monoclinic hafnium dioxide, oxygen divacancy (V_O–V_O), at O sites with 4 Hf neighbors (average 2.20 Å) and 3 Hf neighbors (average 2.08 Å), spin moment 1 μB in the +1 charge state and 0 μB in the 0 charge state by DFT-HSE06 (remark: the host also self-traps holes; such values missed their lab check) -> PL band width W(0 K) for hole capture by the 0 state 0.44 eV
aluminium nitride, arsenic-for-aluminum substitution (As_Al), N↑ − N↓ equivalent to 1 μB at q = -3 and 0 μB at q = -4 by DD-r2SCAN (remark: one charge is never the lowest (negative U); an unsure charge correction; such values missed their lab check) -> PL band width W(0 K) for hole capture by the -4 state 0.52 eV
monoclinic zirconium oxide (P2_1/c), nitrogen-for-oxygen substitution (N_O), at the O site with 3 Zr neighbors (average distance 2.09 Å), spin moment 0 μB in the +3 charge state and 1 μB in the +2 charge state, with the +3 charge state in a metastable structure by DD-r2SCAN (remark: one charge is never the lowest (negative U); a lower electronic state was found; such values missed their lab check) -> full width at half maximum of the emission band at 0 K for electron capture at charge +3 0.64 eV
4H-SiC (P63mc), interstitial Ru, net spin 1 μB at charge +1 and 0 μB at charge 0, in a metastable form at charge +1 by DFT-r2SCAN (remark: one charge is never the lowest (negative U); such values missed their lab check) -> full width at half maximum of the emission band at 0 K for electron capture at charge +1 0.39 eV, PL band width W(0 K) for hole capture by the 0 state 0.35 eV
C (Fd-3m), Re on C's site, net spin 1 μB at charge 0 and 0 μB at charge -1 by DFT-HSE06 (remark: such values missed their lab check) -> full width at half maximum of the emission band at 0 K for electron capture at charge 0 0.13 eV, PL band width W(0 K) for hole capture by the -1 state 0.12 eV
gallium(III) phosphide, rhodium-for-gallium substitution (Rh_Ga), N↑ − N↓ equivalent to 0 μB at q = +2 and 1 μB at q = +1 by HISS (remark: such values missed their lab check) -> full width at half maximum of the emission band at 0 K for electron capture at charge +2 0.17 eV
rutile TiO2 (P42/mnm), F on O's site, net spin 0 μB at charge +1 and 1 μB at charge 0 by DFT-HSE06 (remark: depends on the cell's size; the host also self-traps holes; such values missed their lab check) -> PL band width W(0 K) for hole capture by the 0 state 0.50 eV
zircon-type hafnium orthosilicate, manganese-for-hafnium substitution (Mn_Hf), N↑ − N↓ equivalent to 4 μB at q = -1 and 5 μB at q = -2 by DFT-r2SCAN (remark: such values missed their lab check) -> full width at half maximum of the emission band at 0 K for electron capture at charge -1 0.59 eV, PL band width W(0 K) for hole capture by the -2 state 0.50 eV
β-trisilicon tetranitride, oxygen-oxygen pair (O_i–O_i), N↑ − N↓ equivalent to 1 μB at q = -1 and 0 μB at q = -2 by DFT-HSE06 (remark: such values missed their lab check) -> full width at half maximum of the emission band at 0 K for electron capture at charge -1 0.58 eV, PL band width W(0 K) for hole capture by the -2 state 0.57 eV
zirconium orthosilicate (I4_1/amd), nitrogen-for-oxygen substitution (N_O), net spin moment: 1 μB for charge +2, 0 μB for charge +1, metastable defect configuration for charge +2 by HISS (remark: one charge is never the lowest (negative U); the same atoms are lower as another defect; such values missed their lab check) -> full width at half maximum of the emission band at 0 K for electron capture at charge +2 0.69 eV
β-gallia, carbon-hydrogen pair (C_O–H_i), at the O site with 3 Ga neighbors (average distance 1.91 Å), spin moment 0 μB in the +3 charge state and 1 μB in the +2 charge state, with the +3 charge state in a metastable structure by DD-r2SCAN (remark: it has rearranged away from the named sites; one charge is never the lowest (negative U); such values missed their lab check) -> full width at half maximum of the emission band at 0 K for electron capture at charge +3 0.56 eV
alpha-quartz silicon dioxide, aluminum-vacancy pair (Al_Si–V_O), N↑ − N↓ equivalent to 1 μB at q = 0 and 0 μB at q = -1 by HISS (remark: one charge is never the lowest (negative U); such values missed their lab check) -> full width at half maximum of the emission band at 0 K for electron capture at charge 0 0.81 eV, PL band width W(0 K) for hole capture by the -1 state 0.75 eV
α-aluminium oxide (R-3c), oxygen divacancy (V_O–V_O), N↑ − N↓ equivalent to 1 μB at q = +3 and 0 μB at q = +2 by DD-r2SCAN (remark: one charge is never the lowest (negative U); a lower electronic state was found; the pair isn't bound at some charges; such values missed their lab check) -> full width at half maximum of the emission band at 0 K for electron capture at charge +3 0.71 eV, PL band width W(0 K) for hole capture by the +2 state 0.74 eV
rutile SnO2 (P42/mnm), Au on Sn's site, net spin 1 μB at charge 0 and 2 μB at charge -1 by DD-r2SCAN (remark: the spin is unsure; such values missed their lab check) -> PL band width W(0 K) for hole capture by the -1 state 0.50 eV
diamond cubic Si (Fd-3m), In on Si's site next to Pt on Si's site, net spin 0 μB at charge +1 and 1 μB at charge 0 by HISS (remark: such values missed their lab check) -> full width at half maximum of the emission band at 0 K for electron capture at charge +1 0.11 eV, PL band width W(0 K) for hole capture by the 0 state 0.10 eV
c-indium sesquioxide, cobalt-for-indium substitution (Co_In), at the In site with 6 O neighbors (average distance 2.18 Å), spin moment 3 μB in the +1 charge state and 4 μB in the 0 charge state, with the +1 charge state in a metastable structure by DD-r2SCAN (remark: such values missed their lab check) -> full width at half maximum of the emission band at 0 K for electron capture at charge +1 0.54 eV
gallium(III) arsenide, tungsten interstitial (W_i), N↑ − N↓ equivalent to 1 μB at q = +1 and 0 μB at q = 0 by HISS (remark: such values missed their lab check) -> full width at half maximum of the emission band at 0 K for electron capture at charge +1 0.11 eV, PL band width W(0 K) for hole capture by the 0 state 0.13 eV
Si2N2O (Cmc21), Cu on Si's site, net spin 1 μB at charge -2 and 0 μB at charge -3 by DD-r2SCAN (remark: such values missed their lab check) -> PL band width W(0 K) for hole capture by the -3 state 0.56 eV
germanium, indium-vacancy complex (In_Ge–V_Ge), N↑ − N↓ equivalent to 0 μB at q = -1 and 1 μB at q = -2 by DFT-HSE06 (remark: it has rearranged away from the named sites; the spin is unsure; depends on the cell's size; such values missed their lab check) -> full width at half maximum of the emission band at 0 K for electron capture at charge -1 0.04 eV, PL band width W(0 K) for hole capture by the -2 state 0.04 eV
hafnium zirconate (Pc), rhodium-for-hafnium substitution (Rh_Hf), N↑ − N↓ equivalent to 0 μB at q = -1 and 1 μB at q = -2 by DD-r2SCAN (remark: a lower electronic state was found; such values missed their lab check) -> full width at half maximum of the emission band at 0 K for electron capture at charge -1 0.61 eV
indium(III) phosphide, silver-for-indium substitution (Ag_In), N↑ − N↓ equivalent to 2 μB at q = 0 and 1 μB at q = -1 by DFT-HSE06 (remark: such values missed their lab check) -> full width at half maximum of the emission band at 0 K for electron capture at charge 0 0.12 eV, PL band width W(0 K) for hole capture by the -1 state 0.10 eV
rhombohedral lanthanum aluminum oxide (R-3c), nickel-for-aluminum substitution (Ni_Al), N↑ − N↓ equivalent to 0 μB at q = +1 and 1 μB at q = 0 by DFT-r2SCAN (remark: such values missed their lab check) -> full width at half maximum of the emission band at 0 K for electron capture at charge +1 0.53 eV
cubic yttrium(III) oxide (Ia-3), zinc-for-yttrium substitution (Zn_Y), at the Y site with 6 O neighbors (average distance 2.28 Å), spin moment 1 μB in the 0 charge state and 0 μB in the -1 charge state by DD-r2SCAN (remark: the same atoms are lower as another defect; the host also self-traps holes; such values missed their lab check) -> PL band width W(0 K) for hole capture by the -1 state 0.49 eV
CuAu-type InGaAs2, silver-for-gallium substitution (Ag_Ga), N↑ − N↓ equivalent to 1 μB at q = -1 and 0 μB at q = -2 by HISS (remark: such values missed their lab check) -> full width at half maximum of the emission band at 0 K for electron capture at charge -1 0.10 eV, PL band width W(0 K) for hole capture by the -2 state 0.09 eV